Mo₇W (space group Fm3̄m, no. 225) by MACE-MPA-0 (machine-learned potential) (remark: doubtful: the cell is unstable against strain in DFT) => second-order elastic constant C11 82.47 GPa, second-order elastic constant C12 270.1 GPa, second-order elastic constant C44 -60.88 GPa